compound; case; method; remark; result
SiO2(101) (α-cristobalite, 4.9 single silanols/nm²); "band of the bend of OH bonded to Si (mixed with the rock of CH3 bonded to C; antisymmetric N-C stretch of CH2 bonded to C and N; the higher in wavenumber of 2 such; one mode per cell) at the reacting site after the step O-SiMe3* + SiH2(NEt2)2 → O-SiH2(NEt2)* + SiMe3(NEt2) (earlier: SiMe3(NMe2) binds at O-H and loses NMe2 as HNMe2), supercell cross-section 1.6 nm²"; rev-vdW-DF2; "such values missed their lab check in r2SCAN+rVV10; the product may have lower forms"; harmonic wavenumber 1057 cm-1
V_Ga near the SiO2/GaN(1-100) interface; d = 6.2 Å from interface 2 into GaN, NN: 4 N; hybrid DFT (HSE06); "one site in one model; this method missed its lab check"; "vertical level above valence band of GaN (charge -2 to -3) 3.06 eV; relaxation energy after the vertical transition (charge -2 to -3) 0.65 eV; vertical level above valence band of GaN (charge -3 to -2) 1.86 eV; relaxation energy after the vertical transition (charge -3 to -2) 0.55 eV; mass-weighted displacement ΔQ between the charge states (-2/-3) 1.8 amu^½ Å"